r²SCAN run on intermetallic Ta4Au (Fmmm), +1.6% biaxial strain in the (001) plane finished: density of states within about 0.2 eV of the Fermi level = 0.876 states/eV per atom, energy relative to the unstrained cell = 6.870 meV/atom, mean in-plane stress, positive in tension = 4.092 GPa
GGA-PBEsol run on barium calcium titanium oxide (BaCaTi2O6) (P4/mmm) finished: formation energy = -3.2 eV per atom
PET-OMat-S (machine-learned potential) run on V6O (P-31m) finished: shear modulus (Hill average) = 39.53 GPa, Young's modulus (Hill average) = 102.1 GPa, elastic constant C11 = 151.3 GPa, elastic constant C12 = 57.90 GPa, elastic constant C13 = 42.16 GPa, elastic constant C33 = 147.5 GPa
MACE-MPA-0 (machine-learned potential) run on intermetallic MoIrCo5Al (Amm2), -0.5% biaxial strain in the (100) plane finished: energy relative to the unstrained cell = 0.772 meV/atom, mean in-plane stress, positive in tension = -2.061 GPa
GGA-PBEsol run on iron nickel arsenide (Fe2Ni9As) (P4/mmm), at 2.5 GPa finished: computed band gap = 0.0 eV
r²SCAN run on AlGa3Si4O14 (P1) finished: electron effective mass = 0.42 electron masses
LDA run on Cu2ZnGeS3Te (P1), at 6 GPa finished: computed smallest direct gap = 0.147 eV
WC run on SnSiGeO6 (P1), +2.4% biaxial strain in the (010) plane (remark: doubtful) finished: hole mass (harmonic mean over directions) = 4.526 m_e
r²SCAN run on Au5Cu3 (I4mm), at 8 GPa finished: density of states within about 0.2 eV of the Fermi level = 0.253 states/eV per atom
HSE06+D3 run on SrAt2 (P-3m1), on the lattice of CaAt2 finished: computed smallest direct gap = 3.936 eV, shear modulus (Hill average) = 6.57 GPa, Young's modulus (Hill average) = 17.32 GPa, elastic constant C11 = 29.68 GPa, elastic constant C12 = 11.19 GPa, elastic constant C13 = 10.08 GPa
GGA-PBEsol run on HfO2 (Pbcn), +1.5% uniaxial strain along [001], other dimensions held (remark: doubtful) finished: hole mass (harmonic mean over directions) = 3.283 m_e
DD-PBE0 run on sodium cadmium fluoride (NaCdF3) (R3c), +1% uniaxial strain along [11-20] finished: computed band gap = 8.3 eV
Stillinger-Weber (force field) run on CdHg7S5Se3 (P3m1) finished: shear modulus (Hill average) = 23.59 GPa, Young's modulus (Hill average) = 62.66 GPa, elastic constant C11 = 94.31 GPa, elastic constant C12 = 46.14 GPa, elastic constant C13 = 41.88 GPa, elastic constant C33 = 98.68 GPa
GW (G0W0@HSE06) run on indium scandium aluminum nitride (InSc2Al4N7) (R3m), -1% biaxial strain in the (0001) plane finished: computed band gap = 3.0 eV
HSE06 run on chromium nickel fluoride (CrNiF6) (R-3), -3% biaxial strain in the (0001) plane, other dimensions held finished: computed band gap = 2.7 eV
SevenNet-l3i5 (machine-learned potential) run on rubidium molybdenum sulfide (Rb4MoS4) (P-43m) finished: longitudinal speed of sound in a polycrystal = 2.050 km/s, transverse speed of sound in a polycrystal = 1.036 km/s, elastic Debye temperature = 105.7 K
r²SCAN run on intermetallic HfPdNiAl (P63mc) finished: formation energy = -0.7 eV per atom
r²SCAN run on intermetallic Au6In2Bi (C2/m) finished: density of states within about 0.2 eV of the Fermi level = 0.327 states/eV per atom
GGA-PBEsol run on Cu3GaTe4 (I-42m) finished: formation energy = -0.1 eV per atom
SevenNet-l3i5 (machine-learned potential) run on Ti5Co4Pt (P4/mmm) finished: lowest optical phonon at the zone centre (negative if imaginary) = 38.23 cm⁻¹
SevenNet-0 (machine-learned potential) run on Ni4CoAl5 (P4/mmm) (remark: without LO-TO splitting) finished: highest zone-center phonon = 313 cm⁻¹
GLLB-SC run on yttrium tin telluride (Y2SnTe4) (Cm) finished: electron effective mass = 0.38 electron masses
r²SCAN run on Ag2HgSnS2Se2 (C2) finished: formation energy = -0.3 eV per atom
OFR2 run on magnesium tin mercury telluride (MgSn2HgTe4) (P2/m) (remark: doubtful: it includes the strain energy of another functional's geometry) finished: formation energy = -0.4 eV per atom